DFT results

Formula  Space group  Method  Undoped electrical conductivity over relaxation time at 900 K [×10¹⁸ per Ω m s]
BaTeS₂  Imm2  HSE06 with spin–orbit coupling  0.00022